First-principles data

According to PBEsol+DMFT, Rb₂MnBr₄ (rubidium manganese bromide) (Fmmm) (+1% strain applied along the [001] axis) has a largest screened d-shell local moment in the paramagnetic phase of 4.854 μB and a maximum instantaneous local moment of a d shell of 4.868 μB.

According to PBEsol+DMFT, B20 cobalt monogermanide (P2₁3) has a largest screened d-shell local moment in the paramagnetic phase of 0.124 μB, a maximum instantaneous local moment of a d shell of 1.360 μB and a mass enhancement m*/m of 1.372.

At the PBEsol+DMFT level, CaCu2O3 (Pmmn) (-1% biaxial strain in the (001) plane) shows a largest screened d-shell local moment in the paramagnetic phase of 0.818 μB and a maximum instantaneous local moment of a d shell of 0.929 μB.

At the PBEsol+DMFT level, intermetallic RhZn₂Ga (P2₁/m) ((001)-plane biaxial strain: -1%) shows a largest screened d-shell local moment in the paramagnetic phase of 0.047 μB, a maximum instantaneous local moment of a d shell of 1.089 μB and a mass enhancement m*/m of 1.056.

According to PBEsol+DMFT, intermetallic W₇Ni (Im3̄m) has a largest screened d-shell local moment in the paramagnetic phase of 0.099 μB, a maximum instantaneous local moment of a d shell of 1.053 μB and a mass enhancement m*/m of 1.068.

According to PBEsol+DMFT, WMn₂B₄ (tungsten manganese boride) (Immm) ((010)-plane biaxial strain: +4.5%) has a largest screened d-shell local moment in the paramagnetic phase of 1.429 μB and a maximum instantaneous local moment of a d shell of 2.316 μB.

According to PBEsol+DMFT, MnFe₃Se₄ (manganese iron selenide) (P4̄2m) has a largest screened d-shell local moment in the paramagnetic phase of 1.991 μB, a maximum instantaneous local moment of a d shell of 2.578 μB and a mass enhancement m*/m of 4.339.

At the PBEsol+DMFT level, Sr3Fe2O5 (Cmmm) shows a largest screened d-shell local moment in the paramagnetic phase of 3.803 μB and a maximum instantaneous local moment of a d shell of 3.848 μB.